With r2SCAN+rVV10, we obtain for a Cl atom (bonded to Zn of the surface) of reacted SiH2Cl2 (split into ClH2Si (on O) and Cl (on Zn)) on hydroxylated (0001) slab of wurtzite ZnO (bridging OH: 5.6 nm⁻²) (surface concentration Γ = 0.92 nm⁻²) (remark: the slab has an unscreened polarization field; other products may be lower) a bond length Cl-Zn (to the surface) of 2.38 Å and a height above the adsorbate-free surface's top heavy atom of 0.6 Å.